Al2 As1 Ga1 Sb2 [#44] by PBEsol => min. optical phonon freq. at Γ (imag. as negative) 60.92 cm^-1
Zr3C2 [P63/mmc] by r2SCAN => electronic density of states near the Fermi level (within about 0.2 eV) 0.213 states/eV per atom
niobium mononitride (NbN) [#194], in the HfN lattice by LDA (VWN) => calculated energy band gap 0.00 eV [experimental value: unstrained NbN (δ, cubic, Fm-3m): band gap = 0 eV (a metal, no gap)]
Ca1 Ge2 O6 Zn1 [#123] by PBE => formation energy from the elements -1.49 eV per atom